the gas-phase reaction MgBr → Mg + Br | a collision-limit estimate on CCSD(T)//PBE0-D3(BJ) (remark: not checked against measurements) | log10 of an upper bound on the high-pressure rate constant in s⁻¹ (200 °C): -13.5 | log10 of an upper bound on the high-pressure rate constant in s⁻¹ (300 °C): -8.7 | log10 of an upper bound on the high-pressure rate constant in s⁻¹ (400 °C): -5.3
first transition state in the aqueous cleavage of the Si-O bond of SiF3-OAs(OH)2 (a cluster model of arsenic-doped oxide) by F⁻, 3 further explicit waters, etchant at 1 mol/L, associative path; at this point: Si-F forms | B3LYP-D4/C-PCM | Si-O distance (bond to the leaving group): 1.579 Å | magnitude of the imaginary frequency: 73 cm-1 | Si-F distance (forming bond): 2.609 Å | angle between the forming bond and the bond to the leaving group: 83 degrees
decomposition of chemisorbed or physisorbed AlH(CH3)2 to surface-bound Al(CH3)2 and H on Al/Ir-terminated IrAl(110) | harmonic transition-state theory on optB88-vdW//rev-vdW-DF2 (remark: the same calculation in rev-vdW-DF2 missed its lab check on barriers; a bond is so stretched that an adsorbate may be little more than its pieces; it probably has a faster way to split) | log10 of the forward rate constant in s⁻¹ (200 °C): 10.3 | log10 of the forward rate constant in s⁻¹ (300 °C): 10.8 | log10 of the forward rate constant in s⁻¹ (400 °C): 11.2
m-phase (P21/c) HfO2(001) capacitor with W(110) top and bottom electrodes shorted together, 8 cation planes thick, clamped to the polar phase's lattice, twofold axis a along the polar phase's long axis, bcc W strained to fit the film, abrupt single-domain model | PBEsol with a finer k-mesh on r2SCAN+rVV10 geometries (remark: the same calculation in HSE06 missed its lab check) | electron barrier (mean of both interfaces): 1.06 eV | hole barrier (mean of both interfaces): 2.96 eV